Calculated properties

* zinc-blende BAs, Sc substitutional on B (ScB), spin magnetic moments of 1 and 0 μB in charge states +1 and 0, respectively: HISS (remark: it has rearranged away from the named sites; one vibration describes it poorly; such values missed their lab check) effective phonon energy at charge +1, +1/0 configuration coordinate 19 meV, Huang–Rhys S of the final charge state 0 after a vertical transition at the geometry of charge state +1 24, effective phonon energy at charge 0, +1/0 configuration coordinate 19 meV, emission bandwidth at 0 K for electron capture by a center of charge +1 0.10 eV
* thermal atomic layer deposition of Pt on Pt(111) using Pt(CH3)2(CO)2, O3 and H2, pulsed in that order, doses: 10 Pa for 2 s then 100 Pa for 10 s then 100 Pa for 10 s, with 5 s purges: a mean-field microkinetic model on RPBE//rev-vdW-DF2 (worse than guessing on published processes) (remark: this model missed its lab check; the model has no sink for the precursor's carbon, so any that stays limits growth; saturation is unsure, as dense layers rebuild the surface; etching; that may be false, as this functional puts deposition too far uphill; etching may be this functional's error) net Pt growth per cycle at 400 °C -6.2e+06 atoms/nm²
* hydroxylated (-111) surface of monoclinic HfO2 (2.3 terminal OH/nm², 2.3 bridging OH/nm², 2.3 H2O/nm²), C atom (bonded to 3 H and C; C-C 1.48 Å) of intact adsorbed acetylacetone (enol), surface coverage 0.76 nm⁻²: r²SCAN ΔSCF on r²SCAN+rVV10 geometries (remark: its lab check passed, but had no case like this; at best metastable, as a reacted form is lower) C 1s core-level binding energy (CLBE, from the surface's pre-adsorption vacuum level, aligned to one measured peak) 291.46 eV
* SiH3CH3* ⟶ SiH2CH3* + H* on a 7.6 nm⁻² F-precovered, Si-terminated PtSi(011) surface (b < a < c), lateral cell area: 1.58 nm²: harmonic transition-state theory on RPBE//rev-vdW-DF2 (remark: the surface itself rearranges; the layer rearranges into a lower form than its reference; it may split as it lands; the layer has a lower arrangement that the search missed; the saddle has no imaginary mode on a rigid slab; counts from the reactant's rearranged layer; the top may be too high, as its layer is in a higher form than the reactant's; may include a further rebuilding of the surface; the reactant is unbound in this method, so this means little) log10 of the forward rate constant in s⁻¹ at 200 °C 4.3, log10 of the forward rate constant in s⁻¹ at 300 °C 5.7, log10 of the forward rate constant in s⁻¹ at 400 °C 6.7